First-principles data

cubic Y2O3 (Ia-3), Al on Y's site, charge -1, spin 1/2, on the Y site with 6 O at a mean 2.28 Å, about C1 symmetry, nucleus: Y with 6 O at 2.22 to 2.47 Å, with the most spin by PBEsol on HSE06 geometries (remark: hardly checked against measurements for such a metal; the orbital term is left out, and may be large; the isotropic part lacks core polarization) => ⁸⁹Y isotropic hyperfine coupling constant -63.4 MHz, anisotropic ⁸⁹Y hyperfine parameter b (A∥ = a + 2b) -2.76 MHz
corundum (aluminum(III) oxide), Mg<sub>Al</sub>-Y<sub>Al</sub> complex, charge +1, spin 1, about C1 symmetry, nucleus: Y with 8 O at 2.07 to 3.04 Å, part of the defect, 3.11 Å from the atom with the most spin by DD-PBE0 on HSE06 geometries (remark: the isotropic part lacks core polarization) => ⁸⁹Y isotropic hyperfine coupling constant -8.34 MHz, anisotropic ⁸⁹Y hyperfine parameter b (A∥ = a + 2b) -2.09 MHz